Calculated properties

| compound | case | theory | remark | result |
|---|---|---|---|---|
| (-111)-oriented monoclinic HfO₂ with a hydroxylated surface holding 2.3 terminal OH, 2.3 bridged OH and 2.3 H₂O per square nanometre | Cl atom (bonded to Mo; accepting 2 H bonds from O) of intact adsorbed MoO2Cl2, surface coverage 0.76 nm⁻² | PBEsol ΔSCF on r2SCAN+rVV10 geometries | not checked against measurements; a bond of the surface opens | E_B(Cl 2p3/2) − E_B(Cl 2p3/2, Cl bonded to Mo in MoO₂Cl₂ gas) -3.47 eV |
| amorphous oxide of Ga and Zn in the atomic ratio 2:1 | Zn atom (bonded to 4 O; 3.44 Å from the defect) at an O vacancy holding one H (charge -1; as H on metal; the missing O was bonded to 3 Ga; nearest metals Ga at 1.5 Å, Ga at 2.0 Å, Zn at 2.7 Å, Ga at 2.8 Å and Zn at 3.4 Å) | r²SCAN | not checked against measurements; a learned potential made the glass; metals trap two of the electrons; without the cell's charged background, about 0.2 eV higher per unit of positive charge; with the core hole its sign may differ | initial-state chemical shift of the Zn 1s binding energy from its mean in the defect-free film -0.42 eV; initial-state ΔBE(Zn 1s) vs. the same atom without the defect -0.09 eV |